Q: What does DFT-r2SCAN give for Cu2Cr3TaS8 [Pmna]?
A: The cohesive energy including spin-orbit coupling is 4.49 eV atom⁻¹.